Q: What does SevenNet-l3i5 (machine-learned potential) give for AlInS2 in #15 (remark: doubtful: it relaxed to a cell whose proportions differ from the given one's by over 8%)?
A: The ΔEf is -0.84 eV/atom.

Task: estimate the r2SCAN result for Ca2Ti2S3O3 in Fmm2.
Answer: ΔEf -2.57 eV/atom

Q: What does HSE06 give for Ba3BiAs4 in Immm?
A: The ΔEf is -0.94 eV/atom.

Task: estimate the PBEsol result for Pb2SO in #51.
Answer: ΔEf -0.62 eV/atom

Task: estimate the PBEsol result for GaCoLaSi in #63.
Answer: ΔEf -0.68 eV/atom

Q: What does WC give for HgCu2SiSeTe3 in #8 (remark: doubtful: it includes the strain energy of another functional's geometry)?
A: The ΔEf is -0.05 eV/atom.

Task: estimate the SevenNet-0 (machine-learned potential) result for LuRu2GeSi in I4mm.
Answer: ΔEf -0.78 eV/atom

Task: estimate the HSE06 result for CuNaSe in #194 (remark: doubtful: it includes the strain energy of another functional's geometry).
Answer: ΔEf -0.78 eV/atom